Computed values

Q: What does PBEsol+SOC give for CrBrI2 [#38] (remark: not the ground state; doubtful: it includes the strain energy of another functional's geometry)?
A: The total energy with respect to the Ama2 structure is -1.48 meV per atom.